DFT results

Calculations on La2Au2Zn4InGa [No. 21] with SevenNet-0 (machine-learned potential) (remark: doubtful: the cell and its end members may not have kept one structure) yield a mixing energy relative to LaAuZn2In and LaAuZn2Ga in the I-4m2 structure of 0.324 meV per atom.